Calculated properties

BEEF-vdW gives a substitutional Hf impurity at the Y site in Mg3Y3CuSi2 (space group P-62m, no. 189) (1 of 9 replaced) a DOS near E_F (about ±0.4 eV) of 0.438 states/eV per atom.
MS0 gives a neutral C vacancy in Hf2CSb (space group P63/mmc, no. 194) (32-atom simulation cell) a DOS near E_F (about ±0.4 eV) of 0.467 states/eV per atom.
DFT-LDA predicts that a substitutional Pb impurity at the In site in AuAg2In (space group P4/mmm, no. 123) (1 of 8 replaced) has a DOS near E_F (about ±0.4 eV) of 0.315 states/eV per atom.
DFT (PBEsol) gives a neutral Ni vacancy in CaNi2Ga2 (space group I4/mmm) (25-atom cell) a DOS near E_F (about ±0.4 eV) of 0.595 states/eV per atom.
HSE06 hybrid DFT gives YZr2Zn9 (space group C2/m) a DOS near E_F (about ±0.4 eV) of 0.536 states/eV per atom.
r2SCAN meta-GGA predicts that a substitutional In impurity at the Ca site in CaCuO2 (space group P4/mmm, no. 123) (1 of 8 replaced) has a DOS near E_F (about ±0.4 eV) of 0.163 states/eV per atom.
HSE06 hybrid DFT gives a neutral Ge-on-Rh antisite defect (site 3 of 3) in Sc6Rh5Ge (space group Immm, no. 71) (24-atom simulation cell) a DOS near E_F (about ±0.4 eV) of 0.408 states/eV per atom.
r2SCAN-L predicts that ordered Hf0.25Zr1.75S (space group C2/m, no. 12) (close dopant pair) has a DOS near E_F (about ±0.4 eV) of 0.511 states/eV per atom.
rev-vdW-DF2 gives a substitutional Br impurity at the S site (site 4 of 4) in Ta2CuS4 (space group P3m1, no. 156) (1 of 16 replaced) a DOS near E_F (about ±0.4 eV) of 0.330 states/eV per atom.
DFT (PBEsol) gives C substituting for P in Zr4CuP (space group P4/mcc) (1 in 4) a DOS near E_F (about ±0.4 eV) of 0.938 states/eV per atom.
MS1 gives a neutral N interstitial in Ni6In2C (space group P4/mmm) (36-atom cell) (remark: doubtful: the cell's symmetry or starting geometry may have kept it from a lower structure) a DOS near E_F (about ±0.4 eV) of 0.608 states/eV per atom.
r2SCAN meta-GGA gives a substitutional Bi impurity at the Sn site in VSnS2Se2 (space group P-3m1, no. 164) (1 of 4 replaced) a DOS near E_F (about ±0.4 eV) of 0.415 states/eV per atom, a DOS spin polarization near E_F of 62.63 %, a net spin magnetic moment per cell of 4.028 Bohr magnetons and a maximum site-projected spin moment of 1.366 Bohr magnetons.
revTPSS gives a neutral Nb vacancy in NbMo2RuN4 (space group P3m1, no. 156) (32-atom simulation cell) a DOS near E_F (about ±0.4 eV) of 0.531 states/eV per atom.
r2SCAN meta-GGA gives FePt2Ni5 (space group Cmmm) a DOS near E_F (about ±0.4 eV) of 0.901 states/eV per atom, a DOS spin polarization near E_F of -66.34 % and a maximum site-projected spin moment of 3.309 Bohr magnetons.
r2SCAN meta-GGA gives a neutral Pd vacancy in Sc2PdAg (space group Fm-3m, no. 225) (32-atom simulation cell) a DOS near E_F (about ±0.4 eV) of 0.767 states/eV per atom.
r2SCAN+rVV10 predicts that a neutral Ga-on-Ni antisite defect in Zr4NiGa (space group I422, no. 97) (24-atom simulation cell) has a DOS near E_F (about ±0.4 eV) of 1.053 states/eV per atom.
DFT (PBEsol) gives a substitutional S impurity at the Te site in ordered ScTe0.5Se0.5 (space group R3m, no. 160) (1 of 7 replaced) a DOS near E_F (about ±0.4 eV) of 0.459 states/eV per atom.
r2SCAN meta-GGA predicts that Hf2Zr4CO2 (space group C2/m) has a DOS near E_F (about ±0.4 eV) of 0.711 states/eV per atom, an arithmetic mean of the Voigt and Reuss shear moduli of 74.54 GPa, a VRH Young's modulus of 195.2 GPa, a ΔE_mix vs. P-31m Zr6CO2 and P-31m Hf6CO2 of -1.183 meV atom⁻¹, a Voigt-Reuss-Hill Poisson ratio ν_VRH of 0.309 and a longitudinal wave speed c_L in a polycrystal of 5.533 km/s.
DFT (PBEsol) gives neutral interstitial N in La3PSe2 (space group P-3m1, no. 164) (24-atom simulation cell) a DOS near E_F (about ±0.4 eV) of 0.322 states/eV per atom.
SG4 gives La2Au3Ag (space group Fmmm, no. 69) a DOS near E_F (about ±0.4 eV) of 0.738 states/eV per atom.
HSE06 hybrid DFT gives a neutral Ge-on-Si antisite (site 8 of 8) in Si2CGe (space group Cm) (48-atom cell) a DOS near E_F (about ±0.4 eV) of 0.120 states/eV per atom.
HSE06 hybrid DFT gives a neutral Zn-on-Sc antisite defect in ScZrZn2 (space group Fm-3m, no. 225) (32-atom simulation cell) a DOS near E_F (about ±0.4 eV) of 0.559 states/eV per atom.
HSE06 hybrid DFT gives a neutral Rh vacancy in RhPt2B (space group Pmmn, no. 59) (32-atom simulation cell) a DOS near E_F (about ±0.4 eV) of 0.461 states/eV per atom.
optB86b-vdW predicts that a substitutional Cl impurity at the O site in Y5Ge3O (space group P63/mcm, no. 193) (1 of 4 replaced) has a DOS near E_F (about ±0.4 eV) of 0.494 states/eV per atom.